Simulation summary

Formula  Method  Coordination bond length Sb-N, central atom to ligand [Å]  q(Sb) of the central atom, IAO [e]  Bader charge of the central Sb atom [e]
gaseous Sb(NH2)3  PBE0-D3(BJ)  2.023  1.15  1.61